Computed values

When VGe2 (space group I4/mmm) is calculated with WC, the heat of formation is -0.2 eV atom⁻¹.
We ran MACE-MPA-0 (machine-learned potential) on LaZnPTe (space group R-3m) (remark: doubtful: it includes the strain energy of another functional's geometry) and found that its heat of formation is -0.9 eV atom⁻¹.
We ran MACE-MPA-0 (machine-learned potential) on TiCo2P2 (space group No. 139) and found that its heat of formation is -0.8 eV atom⁻¹.
We ran DFT (LDA) on Te2Se (space group No. 164) and found that its heat of formation is 0.0 eV atom⁻¹.
We ran rev-vdW-DF2 on HfTi2S6 (space group No. 12) and found that its heat of formation is -1.5 eV atom⁻¹.
We ran DFT-r2SCAN on Fe3Zn (space group No. 225) and found that its heat of formation is 0.0 eV atom⁻¹.
We ran MS0 on Pb5SnS5Se (space group Pm) (remark: doubtful: it includes the strain energy of another functional's geometry) and found that its heat of formation is -0.5 eV atom⁻¹.
We ran DFT (LDA) on Tl2HfCl4Br2 (space group No. 12) (remark: doubtful: it includes the strain energy of another functional's geometry) and found that its heat of formation is -1.5 eV atom⁻¹.
We ran DFT-PBEsol on ZnInGaSe2Te2 (space group No. 5) and found that its heat of formation is -0.4 eV atom⁻¹.
We ran DFT-r2SCAN on Ga5AsSe4 (space group Immm) and found that its heat of formation is -0.4 eV atom⁻¹.
When Sn2Ge2SSe3 (space group I4/mmm) is calculated with DFT-PBEsol, the heat of formation is -0.3 eV atom⁻¹.
We ran DFT-HSE06 on titanium monoxide (space group No. 216) (remark: doubtful: it includes the strain energy of another functional's geometry) and found that its heat of formation is -2.2 eV atom⁻¹. In the lab, TiO (Fm-3m) shows a formation enthalpy of -518.4 kJ/mol (298 K, nonstoichiometric compound).
When HfZrC2 (space group No. 187) is calculated with DFT-PBEsol, the heat of formation is -0.9 eV atom⁻¹.
When PtAuBi2 (space group P-3m1) is calculated with PET-OMat-S (machine-learned potential), the heat of formation is -0.2 eV atom⁻¹.
We ran revTPSS on Cu3P (space group Pm-3m) and found that its heat of formation is 0.5 eV atom⁻¹. As measured, Cu3P (P63cm) has a formation enthalpy of -129 kJ/mol (298 K, relative to white phosphorus).
When SrMg5Pb2O (space group No. 8) is calculated with DFT (LDA) (remark: doubtful: it includes the strain energy of another functional's geometry), the heat of formation is -0.7 eV atom⁻¹.